In3Se2 [R-3m], Se-site S, 1 in 14
functional: LDA
D(E) averaged from about 0.4 eV below to about 0.4 eV above EF: 0.271 states/eV per atom

AgSn2Sb (11-20) [R-3m], 6.3 Å film
functional: r²SCAN
remark: doubtful: the cell's symmetry or starting geometry may have kept it from a lower structure
specific surface energy: 0.49 J m-2

Ti2VSi6 [C222], neutral vanadium antisite on the Si site (next to 5 Si, 2 Ti and 3 V), 36-atom cell
functional: r²SCAN
average outward displacement of the defect's nearest neighbors: 0.006 Å
largest atomic shift in the host crystal: 0.061 Å

AgCuGa4 (101) [P4/mmm], 3.4 Å film
functional: HSE06
electron work function: 4.31 eV

LaNi2In [Pmma], Pb substituting for In, 1 in 8
functional: r²SCAN
substitution energy E_sub: 0.20 eV

SrLaAsS [R3m]
functional: r²SCAN
atomic volume: 29.1 Å3/atom

Ti2Sn2SSe7 [P3m1], neutral Se self-interstitial, 36-atom cell, from the pure elements
functional: r²SCAN+D3(BJ)
remark: doubtful: the cells may differ in a second way, such as a distortion that only some of them made, so their differences needn't come from the stated change
defect formation energy: 1.67 eV

Ti3Ge (100) [Cmcm], 9.0 Å film
functional: r²SCAN
D(E) averaged from about 0.2 eV below to about 0.2 eV above EF: 1.097 states/eV per atom

Na2CdGeSe4 [I-4], neutral Na antisite on the Cd site, 32-atom cell
functional: PBEsol
net spin magnetization integrated over the cell: 0.956 μ_B
highest spin magnetic moment among all atomic sites: 0.059 μ_B

Cs2Na3LiAs2 [Pm], neutral Cs-site vacancy (site 2 of 2), 32-atom cell, from the pure elements
functional: LDA
remark: doubtful: it includes the strain energy of another functional's geometry
defect formation energy: 2.03 eV

D019 WIr3 (10-10), 9.5 Å film
functional: LDA
electron work function: 5.11 eV

RuRhNi2 (100) [I-4m2], 3.6 Å film
functional: HSE06
computed band gap Eg: 0.00 eV

Sc8Te7Se5 [P1]
functional: r²SCAN
atomic volume: 27.9 Å3/atom

Fr2Na3LiP2 [Pm]
functional: r²SCAN
formation energy from the elements: -0.42 eV per atom

SrY2Ni4Ga2 (010) [C2/m], 8.1 Å film
functional: vdW-DF2
remark: doubtful: it includes the strain energy of another functional's geometry
specific surface energy: 0.97 J m-2

Zr2Fe2In [P4/mbm], Zr-site Ti, 1 in 12
functional: PBEsol
substitution energy E_sub: 0.30 eV

KNaTl2Br4 [P2/m], In substituting for Tl (site 1 of 2), 1 in 8
functional: BLYP
remark: doubtful: it includes the strain energy of another functional's geometry
substitution energy E_sub: 0.26 eV

chalcopyrite cadmium tin arsenide, Sn-site In, 1 in 8
functional: LDA
remark: doubtful
substitution energy E_sub: 0.26 eV

NaO4I [C2/c], (001) surface, 11.7 Å film
functional: HSE06
ionization potential (IP): 9.59 eV

CeNi2P2 [I4/mmm]
functional: HSE06
computed band gap Eg: 0.00 eV

NaRuBi2O6 [R3]
functional: AM05
D(E) averaged from about 0.4 eV below to about 0.4 eV above EF: 0.504 states/eV per atom

Rb2O (rubidium oxide), (10-10) slab, about 14 Å thick
functional: HSE12s
electron affinity: 1.10 eV

AgCu6 (100) [Immm], 3.9 Å film
functional: r²SCAN
average nearest-neighbor distance ⟨dNN⟩: 2.475 Å
height difference between the highest and lowest nuclei in the film: 2.880 Å
separation of the closest pair of atoms: 2.426 Å

CaPd2InGa, (100) film, about 9 Å thick (on the ordered crystal's own axes), with Sn for the outermost Ga
functional: PBEsol
electron work function: 4.02 eV

In3AlP4 (11-20) [R-3m], 9.5 Å film
functional: r²SCAN
average nearest-neighbor distance ⟨dNN⟩: 2.523 Å
height difference between the highest and lowest nuclei in the film: 8.547 Å
separation of the closest pair of atoms: 2.337 Å

Cu4In2Al2S6TeSe [P1]
functional: PET-OMat-S (machine-learned potential)
VRH shear modulus G: 27.06 GPa
Hill-averaged Young's modulus: 71.31 GPa
maximum phonon frequency at Γ (simulation cell): 408.9 cm⁻¹
formation energy referenced to the P1 phases of Cu2InAlS3Se and Cu2InAlS3Te: 3.023 meV/atom
νH: 0.318
polycrystalline longitudinal elastic wave velocity vl: 4.742 km/s

Sr3Pd7Al2 [R-3m]
functional: PET-OMat-S (machine-learned potential)
lowest zone-center optical phonon frequency (negative if imaginary): 67.35 cm⁻¹

CaAg5F8 [I-4], F-site C (2-fold site), 1 in 16
functional: PBEsol
D(E) averaged from about 0.4 eV below to about 0.4 eV above EF: 0.276 states/eV per atom

Mg4Co [I4/m], neutral Co-site vacancy, 60-atom cell, Co-rich
functional: r²SCAN+rVV10
remark: doubtful: it includes the strain energy of another functional's geometry
defect formation energy: -1.32 eV

SnGeO4 (100) [Pmmm], 7.6 Å film
functional: HSE06
electron affinity: 5.52 eV

Mg3Pd2Ag3 [P-62m]
functional: PET-OMat-S (machine-learned potential)
formation energy from the elements: -0.39 eV per atom

9R copper (0001), 12.4 Å film
functional: PBEsol
specific surface energy: 1.66 J m-2
experiment: Cu (Fm-3m): mean surface energy 1.78 J/m²